* Hf2NbRh6Zn3 (#71): LDA (remark: doubtful: it includes the strain energy of another functional's geometry) energy of mixing ΔE_mix (reference states: HfRh2Zn and NbRh2Zn, both in space group Fm-3m) -4.247 meV atom⁻¹